Simulation summary

r2SCAN+rVV10 gives the reaction P-O + H2O → P-OH + H-O of one molecule with one P-O bond in borophosphosilicate glass (Si₂₈B₆P₄O₇₅, B:P:Si = 3:2:14) (at one 1.56 Å bond picked as typical, with the attacked P bonded to 4 O, and the leaving O to 1 P and 1 Si at an angle of 147° to the bond, before the molecule comes) (remark: the glass is a bond-switching model) a Bader effective charge of the P being attacked of 3.77 e and a leaving O Bader charge of -1.61 e.
r2SCAN+rVV10 gives the reaction P-O + HF → P-F + H-O of one molecule with one P-O bond in Si₃₂P₄O₇₄ supercell representing PSG with Si/P = 8 (at one 1.59 Å bond picked for a low product, with the attacked P bonded to 4 O, and the leaving O to 2 P at an angle of 132° to the bond, at the transition state) (remark: the glass is a bond-switching model; other bonds change too; the highest of 2 saddles; the H passes by way of another atom; a higher saddle may lie on the way) a Bader effective charge of the P being attacked of 3.84 e, a leaving O Bader charge of -1.50 e, a Bader charge of the molecule-derived F of -0.80 e and a Bader charge on the transferred H atom of 0.70 e.